1. dissociative electron attachment to gas-phase B2(OH)4 yielding HOB(OH)B(O)OH⁻ + H, parent molecule: tetrahydroxydiboron: PBE0-D3(BJ)//ωB97X-D3(BJ) (remark: not checked against measurements) thermochemical threshold energy at 0 K 1.59 eV
2. gas-phase ion-pair formation e⁻ + BH2(NHtBu) → BH(NHtBu)⁺ + H⁻ + e⁻: ωB97M-V//ωB97X-D3(BJ) (remark: not checked against measurements) thermochemical threshold energy at 0 K 9.85 eV
3. gas-phase dissociative electron attachment e⁻ + Ga(tBu) → Ga + tBu⁻: ωB97M-V//ωB97X-D3(BJ) (remark: not checked against measurements) thermochemical threshold energy at 0 K 2.26 eV
4. gas-phase DEA pathway from NBr3 to Br plus a NBr2⁻ ion consisting of weakly bound subunits: CCSD(T)//ωB97X-D3(BJ) (remark: not checked against measurements) thermochemical threshold energy at 0 K -1.13 eV
5. reaction TaH2F(g) + e⁻ → TaHF⁺(g) + H⁻(g) + e⁻: r²SCAN-D4//ωB97X-D3(BJ) (remark: not checked against measurements) thermochemical threshold energy at 0 K 10.16 eV
6. gas-phase dissociative ionization e⁻ + ZnEt(vinyl) → Zn(vinyl) + C2H5⁺ + 2 e⁻: ωB97M-V//ωB97X-D3(BJ) (remark: not checked against measurements) thermochemical threshold energy at 0 K 10.90 eV
7. electron-impact ion-pair formation from gas-phase RhF2(NH2) producing RhF2⁻ and NH2⁺: B2GP-PLYP-D3(BJ)//ωB97X-D3(BJ) (remark: not checked against measurements; a ground state's spin is unsure) thermochemical threshold energy at 0 K 10.29 eV
8. dissociative electron capture by gaseous WFCl3 to give WFCl2 + Cl⁻: CCSD(T)//ωB97X-D3(BJ) (remark: not checked against measurements) thermochemical threshold energy at 0 K 0.17 eV